1. NH2/NH-terminated β-Si3N4(0001) with 6.0 NH2 nm⁻² and 6.0 NH nm⁻², N atom (in C9H24N3Zr; bonded to 2 C and Zr; one of 3 alike) of the adsorbed product of the step N-H* + Zr(NEtMe)4 → N-Zr(NEtMe)3* + HNEtMe, coverage 0.67 per nm²: r2SCAN+rVV10 (remark: the product may have lower forms) shortest N-C bond distance 1.45 Å, length of the longest nitrogen–carbon bond 1.46 Å, interatomic distance between bonded N and Zr atoms 2.10 Å, z coordinate relative to the highest non-hydrogen atom of the slab without adsorbate 2.3 Å